First-principles data

Crystal; Symmetry; System; Theory; Remark; Energy relative to the P-31m ordering with 67% unlike pairs [meV/atom]
Li2TeF6; P-31m, No. 162; P-31m site ordering, fraction of unlike pairs = 33%; hybrid DFT (HSE06); -; 511.2
Sn2TiO6; P312, No. 149; -; MS0; doubtful: it includes the strain energy of another functional's geometry; -45.08
TiZr2S6; P-31c, No. 163; -; DFT (LDA); doubtful: it includes the strain energy of another functional's geometry; -0.066
Li2WF6; P-31m; P-31m order with 33% unlike pairs; OFR2; doubtful: it includes the strain energy of another functional's geometry; 476.7
ZrSn2S6; P-31m; P-31m order with 33% unlike pairs; r2SCAN50; doubtful: it includes the strain energy of another functional's geometry; -35.70
Li2TeCl6; P-31c; -; HSE12; doubtful: it includes the strain energy of another functional's geometry; -0.467